With r²SCAN+D4, we obtain for B3 beryllium selenide (P = 20 GPa) a computed Eg (direct) of 5.485 eV. Experimentally, BeSe (zincblende, F-43m) at ambient pressure has a smallest direct gap of 5.5 eV (direct gap at zone centre).
With LDA, we obtain for Ti2AlN in R-3m, No. 166 a ΔHf of -1.36 eV/atom.